First-principles data

Crystal & System & Theory & Remark & Result \\
\hline
fluorinated anatase TiO2(001), with 4.7 terminal F per nm² & recoil ejection of TiF from the surface, TiF launched outward along the surface normal with 15.42 eV, all its atoms at one velocity, 4 Ti-O surface bonds, Ti 1.45 Å below the highest atom, 1.28 nm² cell at 0 K, single run, the outgoing fragment being the kicked atoms with any ligands still hanging on, minus any that broke away & r²SCAN molecular dynamics & - & sphere-integrated spin magnetization of the escaping fragment at 94.18 fs 0.36 μ_B; sphere-integrated spin magnetization of the escaping fragment at 111.55 fs 0.38 μ_B; sphere-integrated spin magnetization of the escaping fragment at 131.7 fs 0.68 μ_B \\
restructured form of amorphous Al$_{2}$O$_{3}$ with OH, subsequently with OH swapped for F at 5.4/nm² & recoil ejection of AlF from the surface, single-trajectory MD, 12.31 eV recoil of the whole AlF group along the outward surface normal, 2 Al-O and 2 Al-F bonds to the surface, Al 1.39 Å below the highest atom, 1.11 nm² cell, 0 K, departing fragment including ligands taken along by the kicked atoms and excluding any that broke off & r²SCAN molecular dynamics & a learned potential made the glass & sphere-integrated spin magnetization of the escaping fragment at 103.99 fs 0.00 μ_B; sphere-integrated spin magnetization of the escaping fragment at 139.99 fs 0.00 μ_B \\
OH-bearing amorphous HfO$_{2}$ with 6.7 OH per nm² & recoil ejection of Hf from the surface, kick along the outward normal to the Hf atom, which has 7 Hf-O bonds to the surface and lies 4.27 Å below the highest atom, 1.19 nm² cell at 0 K, one trajectory after a recoil of 27.55 eV, the departing fragment being the kicked atoms with any ligands that hung on them, less any that have broken away & r²SCAN molecular dynamics & a learned potential made the glass & sphere-integrated spin magnetization of the escaping fragment at 79.3 fs 0.00 μ_B; sphere-integrated spin magnetization of the escaping fragment at 97.3 fs 0.00 μ_B; sphere-integrated spin magnetization of the escaping fragment at 119.8 fs 0.00 μ_B; sphere-integrated spin magnetization of the escaping fragment at 145.3 fs 0.05 μ_B; sphere-integrated spin magnetization of the escaping fragment at 172.3 fs 0.04 μ_B; sphere-integrated spin magnetization of the escaping fragment at 196.3 fs 0.06 μ_B \\
rearranged form of amorphous Si3N4 with NH2 and NH, then modified (added HF: 3.4 per nm²) & recoil ejection of Si from the surface, kick along the outward normal to the Si atom and not to its ligands, which has 3 Si-N and 1 Si-F bonds to the surface or its ligands and lies 2.02 Å below the highest atom, 1.16 nm² cell at 0 K, one trajectory after a recoil of 19.0 eV, the departing fragment being the kicked atoms with any ligands that hung on them, less any that have broken away & r²SCAN molecular dynamics & a learned potential made the glass & sphere-integrated spin magnetization of the escaping fragment at 112.81 fs 0.30 μ_B; sphere-integrated spin magnetization of the escaping fragment at 135.27 fs 0.33 μ_B \\
bare wurtzite ZnO(10$\bar{1}$0) after O → 2 Cl substitution at 1.5 nm⁻² & recoil ejection of Zn from the surface, kick along the outward normal to the Zn atom, which has 2 Zn-O and 2 Zn-Cl bonds to the surface and lies 2.85 Å below the highest atom, 1.34 nm² cell at 0 K, one trajectory after a recoil of 13.85 eV, the departing fragment being the kicked atoms with any ligands that hung on them, less any that have broken away & r²SCAN molecular dynamics & - & sphere-integrated spin magnetization of the escaping fragment at 8.43 fs 0.00 μ_B; sphere-integrated spin magnetization of the escaping fragment at 17.53 fs 0.00 μ_B; sphere-integrated spin magnetization of the escaping fragment at 25.57 fs 0.00 μ_B; sphere-integrated spin magnetization of the escaping fragment at 35.45 fs 0.00 μ_B; sphere-integrated spin magnetization of the escaping fragment at 45.85 fs 0.00 μ_B; sphere-integrated spin magnetization of the escaping fragment at 55.38 fs 0.00 μ_B \\